According to DFT (LDA), Sn4Si3 in R3m (+2% biaxial strain in the (0001) plane, other dimensions held) has a mean density of states in a window of roughly ±0.4 eV centred on E_F of 0.092 states/eV per atom. At the r2SCAN+rVV10 level, C2 Pb1 Ti1 in P3m1, no. 156 (at the lattice parameters of GePbC2) shows a mean density of states in a window of roughly ±0.4 eV centred on E_F of 0.230 states/eV per atom. According to hybrid DFT (HSE06), Co2AgCu in Pmma (remark: doubtful: the cells may be in different spin or electronic states, so their differences needn't come from the stated change) has a mean density of states in a window of roughly ±0.4 eV centred on E_F of 0.276 states/eV per atom, a spin polarization near the Fermi level of -15.58 % and a largest atomic spin magnetic moment of 2.182 Bohr magnetons. According to DFT-PBEsol, Cd2 Co1 in Fddd, no. 70 has a mean density of states in a window of roughly ±0.4 eV centred on E_F of 0.722 states/eV per atom, a spin polarization near the Fermi level of -44.01 % and a largest atomic spin magnetic moment of 1.174 Bohr magnetons. According to TASK, ordered Zn3Ga0.5Al0.5 in Amm2, no. 38 has a mean density of states in a window of roughly ±0.4 eV centred on E_F of 0.254 states/eV per atom. According to mTASK, B1 Co6 Pb1 Sn1 in F-43m, no. 216 has a mean density of states in a window of roughly ±0.4 eV centred on E_F of 0.561 states/eV per atom, a spin polarization near the Fermi level of -57.67 % and a largest atomic spin magnetic moment of 1.642 Bohr magnetons. According to DFT-PBEsol, C1 Hf4 N2 in P1, no. 1 (ordered P1 structure with 75% unlike-atom pairs) has a mean density of states in a window of roughly ±0.4 eV centred on E_F of 0.284 states/eV per atom and a ΔE vs. C2/m order of -19.43 meV/atom. According to DFT-PBEsol, Ba1 Cr2 Ga1 O8 in P-3, no. 147 (without spin polarization) has a mean density of states in a window of roughly ±0.4 eV centred on E_F of 0.739 states/eV per atom and an energy relative to the FM-initialized state of 26.62 meV per Cr atom. According to rVV10, marcasite cobalt pernitride has a mean density of states in a window of roughly ±0.4 eV centred on E_F of 0.417 states/eV per atom, a spin polarization near the Fermi level of -15.74 % and a largest atomic spin magnetic moment of 0.462 Bohr magnetons. At the BEEF-vdW level, Cu4SnPbS4Se2 in Cm shows a mean density of states in a window of roughly ±0.4 eV centred on E_F of 0.398 states/eV per atom. According to AM05, N6 Ta5 Zr3 in C2/m, no. 12 (at the lattice parameters of Ta5Nb3N6) has a mean density of states in a window of roughly ±0.4 eV centred on E_F of 0.418 states/eV per atom. According to hybrid DFT (HSE06), Au4 S3 in I4_1/amd, no. 141 (at the lattice parameters of Cu4S3) has a mean density of states in a window of roughly ±0.4 eV centred on E_F of 0.337 states/eV per atom. At the DFT (r2SCAN) level, Ga2 Ni3 Sc1 in P6_3/mmc, no. 194 (under uniaxial strain of -2% in the [0001] direction) shows a mean density of states in a window of roughly ±0.4 eV centred on E_F of 0.463 states/eV per atom, an elastic strain energy of 2.768 meV/atom and a longitudinal stress in uniaxial tension (+) or compression (−) of -3.485 GPa. According to DFT (r2SCAN), As2 Bi3 Sb1 Y6 in C2/m, no. 12 (under uniaxial strain of -1.5% in the [100] direction) has a mean density of states in a window of roughly ±0.4 eV centred on E_F of 0.126 states/eV per atom, an elastic strain energy of 2.778 meV/atom and a longitudinal stress in uniaxial tension (+) or compression (−) of -2.088 GPa. According to SOGGA, Ni6 Pt1 Sn1 in P4/mmm, no. 123 has a mean density of states in a window of roughly ±0.4 eV centred on E_F of 1.257 states/eV per atom, a spin polarization near the Fermi level of -29.09 % and a largest atomic spin magnetic moment of 0.694 Bohr magnetons. At the DFT (LDA) level, Au2 Nb3 V1 in P-1, no. 2 shows a mean density of states in a window of roughly ±0.4 eV centred on E_F of 0.744 states/eV per atom. According to vdW-DF-cx, Al2TaC2 in C2/c has a mean density of states in a window of roughly ±0.4 eV centred on E_F of 0.275 states/eV per atom. According to DFT (r2SCAN), ordered SnSi2.5Ge1.5C2 in R3m, no. 160 (at 1 GPa) has a mean density of states in a window of roughly ±0.4 eV centred on E_F of 0.168 states/eV per atom. According to DFT-PBEsol, Co2 Mn3 Ni7 in Pmmm, no. 47 has a mean density of states in a window of roughly ±0.4 eV centred on E_F of 1.309 states/eV per atom, a spin polarization near the Fermi level of 18.57 % and a largest atomic spin magnetic moment of 2.819 Bohr magnetons. At the r2SCAN+rVV10 level, Ge6 Pt6 Ti1 in P6/mmm, no. 191 (remark: doubtful: the average over energy may be far from the value at the Fermi level itself, and can even change the other way) shows a mean density of states in a window of roughly ±0.4 eV centred on E_F of 0.575 states/eV per atom. According to DFT (r2SCAN), Lu3 S4 in I-43d, no. 220 has a mean density of states in a window of roughly ±0.4 eV centred on E_F of 0.521 states/eV per atom. At the rev-vdW-DF2 level, Ga2 In1 S4 in Pm, no. 6 shows a mean density of states in a window of roughly ±0.4 eV centred on E_F of 0.176 states/eV per atom. At the DFT (r2SCAN) level, CsCl-type cobalt monosilicide in Pm-3m, no. 221 (ferromagnetic (001) sheets with alternating magnetization) shows a mean density of states in a window of roughly ±0.4 eV centred on E_F of 0.449 states/eV per atom and a largest atomic spin magnetic moment of 0.591 Bohr magnetons. At the r2SCAN-L level, Cu4 Lu1 Y1 Zr6 in I4mm, no. 107 shows a mean density of states in a window of roughly ±0.4 eV centred on E_F of 0.908 states/eV per atom.